Y6Se2S3 in P-1
functional: HSE
density of states within about 0.4 eV of the Fermi level: 0.491 states/eV per atom

Hf₄ZrS₉Te in P3m1, neutral S-site vacancy (site 5 of 9), 45-atom cell, μi = μi(pure element)
functional: optB88-vdW
remark: doubtful: it includes the strain energy of another functional's geometry
defect formation energy: 4.63 eV

Nb2W2S7Te in P3m1
functional: r2SCAN+D3(BJ)-ATM
density of states within about 0.4 eV of the Fermi level: 0.428 states/eV per atom

Hf₃ZrN₃ (112̄0) in R3m, 8.0 Å thin film
functional: HSE12s
density of states within about 0.2 eV of the Fermi level: 0.357 states/eV per atom